First-principles data

ωB97M-V//ωB97X-D3(BJ) run on gaseous HfCp2(NH2), name: amidobis(cyclopentadienyl)hafnium finished: energy of the relaxed cation relative to the cation at the neutral geometry = -0.07 eV
ωB97M-V//ωB97X-D3(BJ) run on gaseous LaMeCl2, name: dichloro(methyl)lanthanum finished: energy of the relaxed cation relative to the cation at the neutral geometry = -0.83 eV, E(anion//anion) − E(anion//neutral) = -0.08 eV